crystal; method; remark; result
glassy SiO2-P2O5-TiO2-B2O3 (17.3 mol% TiO2, 9.2 mol% P2O5 and 6.4 mol% B2O3, balance SiO2); r2SCAN+rVV10; a learned potential made the glass; "gravimetric density 2.363 g cm⁻³; modulus of elasticity 54.3 GPa; mean number of nearest neighbours around a cation 3.99; avg. bond length 1.627 angstrom; formation energy per atom -2.84 eV atom⁻¹"
glassy SiO2-ZnO (28 mol% ZnO, balance SiO2); r2SCAN+rVV10; a learned potential made the glass; "gravimetric density 2.830 g cm⁻³; modulus of elasticity 65.2 GPa; mean number of nearest neighbours around a cation 3.99; avg. bond length 1.719 angstrom; formation energy per atom -2.65 eV atom⁻¹"
glassy La2O3-Al2O3-GeO2-Nb2O5 (29.1 mol% GeO2, 25.6 mol% Al2O3 and 12.8 mol% Nb2O5, balance La2O3); r2SCAN+rVV10; a learned potential made the glass; "gravimetric density 5.082 g cm⁻³; modulus of elasticity 91.9 GPa; mean number of nearest neighbours around a cation 5.73; avg. bond length 2.176 angstrom; formation energy per atom -3.14 eV atom⁻¹"
glassy Se38Te33As29; r2SCAN+rVV10; a learned potential made the glass; "gravimetric density 4.945 g cm⁻³; modulus of elasticity 15.5 GPa; average atomic coordination 2.34; avg. bond length 2.547 angstrom; formation energy per atom 0.0382 eV atom⁻¹"
amorphous Al50Si23La15Y12 oxide; a learned potential; -; "specific mass 3.681 g cm⁻³; number density (ρN) 74.98 atoms/nm³; mean cation co-ordination number 4.928"
glassy Hf0.65Si0.18Zr0.17O2; r2SCAN+rVV10; a learned potential made the glass; "gravimetric density 7.583 g cm⁻³; modulus of elasticity 136 GPa; mean number of nearest neighbours around a cation 5.97; avg. bond length 2.056 angstrom; formation energy per atom -3.56 eV atom⁻¹"
amorphous Y40Zr31Ta29 oxide; r2SCAN+rVV10; a learned potential made the glass; "gravimetric density 6.305 g cm⁻³; modulus of elasticity 121 GPa; mean number of nearest neighbours around a cation 6.44; avg. bond length 2.170 angstrom; formation energy per atom -3.56 eV atom⁻¹"
glassy In2O3-GeO2-Ga2O3 (41.3 mol% GeO2 and 9.5 mol% Ga2O3, balance In2O3); r2SCAN+rVV10; a learned potential made the glass; "gravimetric density 6.050 g cm⁻³; modulus of elasticity 100 GPa; mean number of nearest neighbours around a cation 5.23; avg. bond length 2.051 angstrom; formation energy per atom -1.81 eV atom⁻¹"
glassy Ge37S25As22Se16; r2SCAN+rVV10; a learned potential made the glass; "gravimetric density 4.132 g cm⁻³; modulus of elasticity 32.6 GPa; average atomic coordination 2.95; avg. bond length 2.388 angstrom; formation energy per atom -0.109 eV atom⁻¹"
glassy SiO2-Al2O3-P2O5 (24.5 mol% Al2O3 and 7.9 mol% P2O5, balance SiO2); r2SCAN+rVV10; a learned potential made the glass; "gravimetric density 2.429 g cm⁻³; modulus of elasticity 73.5 GPa; mean number of nearest neighbours around a cation 4.08; avg. bond length 1.666 angstrom; formation energy per atom -2.94 eV atom⁻¹"
glassy Si0.81Al0.12Zr0.07O0.5N0.96; r2SCAN+rVV10; a learned potential made the glass; "gravimetric density 3.145 g cm⁻³; modulus of elasticity 187 GPa; mean number of nearest neighbours around a cation 4.14; avg. bond length 1.773 angstrom; formation energy per atom -1.71 eV atom⁻¹"
amorphous Co86P14; r²SCAN; a learned potential made the glass; "gravimetric density 8.361 g cm⁻³; average atomic coordination 12.3; avg. bond length 2.493 angstrom; formation energy per atom -0.0357 eV atom⁻¹"
glassy ZnO-SnO2-Al2O3 (23 mol% SnO2 and 9.3 mol% Al2O3, balance ZnO); r2SCAN+rVV10; a learned potential made the glass; "gravimetric density 5.399 g cm⁻³; modulus of elasticity 108 GPa; mean number of nearest neighbours around a cation 4.62; avg. bond length 1.974 angstrom; formation energy per atom -1.92 eV atom⁻¹"
amorphous Mo66Ti17Si12N5; r²SCAN; a learned potential made the glass; "gravimetric density 8.206 g cm⁻³; average atomic coordination 12.3; avg. bond length 2.822 angstrom; formation energy per atom -0.0536 eV atom⁻¹"
glassy Hf0.42Sc0.28Al0.22Zr0.08O1.23N0.35; r2SCAN+rVV10; a learned potential made the glass; "gravimetric density 6.731 g cm⁻³; modulus of elasticity 161 GPa; mean number of nearest neighbours around a cation 5.74; avg. bond length 2.078 angstrom; formation energy per atom -3.17 eV atom⁻¹"
glassy Al2O3-Ta2O5-SiO2 (33.9 mol% Ta2O5 and 16.5 mol% SiO2, balance Al2O3); a learned potential; -; "specific mass 4.838 g cm⁻³; number density (ρN) 74.07 atoms/nm³; mean cation co-ordination number 4.772"
amorphous La50Si30Al20 oxide; a learned potential; -; "specific mass 4.687 g cm⁻³; number density (ρN) 68.20 atoms/nm³; mean cation co-ordination number 5.661"
glassy TiO2; r2SCAN+rVV10; a learned potential made the glass; "gravimetric density 3.936 g cm⁻³; modulus of elasticity 125 GPa; mean number of nearest neighbours around a cation 5.68; avg. bond length 1.943 angstrom; formation energy per atom -3.29 eV atom⁻¹"
glassy Ta2O5-HfO2-TiO2 (31.4 mol% HfO2 and 25.7 mol% TiO2, balance Ta2O5); r2SCAN+rVV10; a learned potential made the glass; "gravimetric density 7.396 g cm⁻³; modulus of elasticity 99.7 GPa; mean number of nearest neighbours around a cation 5.78; avg. bond length 1.988 angstrom; formation energy per atom -3.21 eV atom⁻¹"
glassy Hf0.74La0.26O1.2N0.44; r2SCAN+rVV10; a learned potential made the glass; "gravimetric density 8.784 g cm⁻³; modulus of elasticity 122 GPa; mean number of nearest neighbours around a cation 6.23; avg. bond length 2.245 angstrom; formation energy per atom -3.16 eV atom⁻¹"
amorphous Sb43Te57; r2SCAN+rVV10; a learned potential made the glass; "gravimetric density 5.870 g cm⁻³; modulus of elasticity 21.1 GPa; average atomic coordination 2.61; avg. bond length 2.894 angstrom; formation energy per atom 0.0111 eV atom⁻¹"
glassy La2O3-HfO2-TiO2-Al2O3 (25.3 mol% TiO2, 22.7 mol% La2O3 and 10.7 mol% Al2O3, balance HfO2); r2SCAN+rVV10; a learned potential made the glass; "gravimetric density 6.409 g cm⁻³; modulus of elasticity 109 GPa; mean number of nearest neighbours around a cation 6.14; avg. bond length 2.204 angstrom; formation energy per atom -3.61 eV atom⁻¹"
amorphous In45Ga33Zn22 oxide; r2SCAN+rVV10; a learned potential made the glass; "gravimetric density 6.029 g cm⁻³; modulus of elasticity 93.6 GPa; mean number of nearest neighbours around a cation 4.83; avg. bond length 2.034 angstrom; formation energy per atom -1.80 eV atom⁻¹"
glassy Al0.64Si0.36O1.31N0.25; r2SCAN+rVV10; a learned potential made the glass; "gravimetric density 2.940 g cm⁻³; modulus of elasticity 149 GPa; mean number of nearest neighbours around a cation 4.28; avg. bond length 1.767 angstrom; formation energy per atom -2.76 eV atom⁻¹"